Simulation summary

Crystal, System, Functional, Remark, Result
unsupported 2-cation-layer Hf0.5Zr0.5O2 (-111) slab cleaved from the monoclinic P21/c phase, "clean surfaces, Hf and Zr occupying alternate lattice planes", r2SCAN+rVV10, not checked against measurements, mean bond length in cation layer 1 (counted from the face with the higher vacuum level) 2.114 Å; mean bond length in cation layer 2 (counted from the face with the higher vacuum level) 2.115 Å
freestanding (101)-oriented tetragonal ZrO2 (P42/nmc) thin film with a thickness of 5 cation layers, "indexed with a = 3.6 Å, b = 3.6 Å, c = 5.2 Å, coverage of 1 H2O per 45 Å² on each surface", r2SCAN+rVV10, not checked against measurements, "mean bond length in cation layer 1 (counted from the surface, mean of both faces) 2.133 Å; mean bond length in cation layer 2 (counted from the surface, mean of both faces) 2.158 Å; mean bond length in cation layer 3 (counted from the surface, mean of both faces) 2.159 Å"
a free-standing (011) film of 8 cation layers cut from monoclinic (P21/c) HfO2, with 1 NH3 taken up on each face per 37 Å² cell, r2SCAN+rVV10, not checked against measurements, "mean bond length in cation layer 1 (counted from the surface, mean of both faces) 2.087 Å; mean bond length in cation layer 2 (counted from the surface, mean of both faces) 2.126 Å; mean bond length in cation layer 3 (counted from the surface, mean of both faces) 2.122 Å; mean bond length in cation layer 4 (counted from the surface, mean of both faces) 2.123 Å"